{"compound": "γ-Ge3N4", "space_group": "Fd-3m", "method": "HSE", "band gap by HSE06 [eV]": 3.44}
{"compound": "aluminum oxychloride", "space_group": "P4₂/nmc, #137", "method": "r²SCAN", "calculated band gap [eV]": 5.83}
{"compound": "In(OH)F2", "space_group": "Cc", "method": "r2SCAN+rVV10", "formation energy [eV per atom]": -2.19}
{"compound": "Mn₃MoB₄", "space_group": "Pm, #6", "method": "GGA-PBE", "largest atomic moment [μB]": 2.04, "magnetisation [T]": 0.99, "size of the spin polarisation at Fermi level [%]": 31, "lead of parallel spins over the best other order [meV per magnetic atom]": 30}